Y6Ge2SbTe3 (C2/m) by r2SCAN+rVV10 => DOS-weighted average of E − EF over occupied Te 5p states -3.92 eV
Chevrel phase InMo6S8 by r²SCAN => DOS-weighted average of E − EF over occupied S 3p states -3.92 eV